Simulation summary

Compound & Symmetry & Method & Result \\
\hline
Ca5Si2O8(SO4) & Pnma & DFT-r2SCAN & rms displacement along one axis at 0 K (Ca) 0.048 Å; rms displacement along one axis at 0 K (Si) 0.042 Å; rms displacement along one axis at 0 K (S) 0.046 Å; rms displacement along one axis at 0 K (O) 0.062 Å \\
IrPtAgO6 & P-31c & DFT-r2SCAN & rms displacement along one axis at 0 K (Ag) 0.038 Å; rms displacement along one axis at 0 K (Pt) 0.028 Å; rms displacement along one axis at 0 K (Ir) 0.028 Å; rms displacement along one axis at 0 K (O) 0.055 Å \\
Er2Cs3Br9 & R-3c & r²SCAN+rVV10 & rms displacement along one axis at 0 K (Cs) 0.054 Å; rms displacement along one axis at 0 K (Er) 0.039 Å; rms displacement along one axis at 0 K (Br) 0.055 Å \\
Ta2Sb2S7 & Imm2 & r²SCAN+rVV10 & rms displacement along one axis at 0 K (Ta) 0.031 Å; rms displacement along one axis at 0 K (Sb) 0.042 Å; rms displacement along one axis at 0 K (S) 0.049 Å \\